[MS2] MgZnO2 (P4/mmm), +1.2% biaxial strain in the (001) plane: V/N = 10 A^3/atom
[PBE] ReC2 (P63/mmc): V/N = 10 A^3/atom
[revTPSS] rock-salt BaS (Fm-3m), -1.6% biaxial strain in the (110) plane: computed minimum direct band gap = 2.284 eV [experiment: unstrained BaS (NaCl type, Fm-3m): smallest direct gap = 3.94 eV (single crystal, 2 K, direct gap at X point)]
[LDA] Hf2CN (P4/mmm): electronic density of states near the Fermi level (within about 0.4 eV) = 0.218 states/eV per atom
[PW91] α-Zr (P63/mmc), -1.2% uniaxial strain along [11-20]: computed VBM–CBM gap = 0.0 eV [experiment: unstrained Zr (hexagonal, P63/mmc): band gap = 0 eV (a metal, no gap)]
[MACE-MPA-0 (machine-learned potential)] Ir2B (Fm-3m): V/N = 12 A^3/atom
[PET-OMAD-S (machine-learned potential)] TiTa2NbGe4 (I-4m2): frequency of the lowest Γ-point optical mode (negative values denote imaginary frequencies) = -103.5 cm⁻¹
[HSE06] BaCa2Sb2 (P-3m1): computed minimum direct band gap = 2.206 eV
[PBEsol] Li4SeS (P4/mmm): V/N = 16 A^3/atom
[rev-vdW-DF2] Ge2STe (R3m), +0.75% biaxial strain in the (0001) plane: C11 = 93.74 GPa, C12 = 28.32 GPa, C13 = 23.16 GPa, C33 = 40.18 GPa, C44 = 20.90 GPa
[mBJ] 3C-silicon carbide, +2% uniaxial strain along [001], other dimensions held: effective mass of electrons = 0.33 m₀ [experiment: unstrained SiC (zincblende, F-43m): electron mass = 0.31 m_e]
[PBE] Nb2AlC MAX phase, at 4 GPa: electronic density of states near the Fermi level (within about 0.2 eV) = 0.393 states/eV per atom